Computed values

PBEsol predicts that AlGa$_2$InO$_6$ [R$\bar{3}$] has an atomic volume of 10.5 Å^3/atom.
r2SCAN predicts that AuGaSe2 [P42/m] (+1% biaxial strain in the (110) plane) has an atomic volume of 31.1 Å^3/atom.
r2SCAN gives Zn$_4$SSe$_2$Te [I$\bar{4}$2m] (-3% uniaxial deformation along [001]) an atomic volume of 23.0 Å^3/atom.
MACE-MPA-0 (machine-learned potential) gives InGa$_5$NPBi$_4$ [Pmm2] an atomic volume of 26.7 Å^3/atom.